Calculated properties

ZB indium phosphide, Te-on-P substitution, charge +1
functional: HSE06
Te-In bond length (4 nearest In atoms): 2.84 angstrom
radial force constant k_r between Te and each of its 4 nearest In neighbours: 3.9 eV/Å²